First-principles data

Formula & Space group & Case & Method & Remark & Total energy with respect to the P63/mmc structure [meV/atom] \\
\hline
lithium peroxide & P6$_{3}$/mmc & started as wurtzite & LDA (VWN) & doubtful: it includes the strain energy of another functional's geometry & 574.5 \\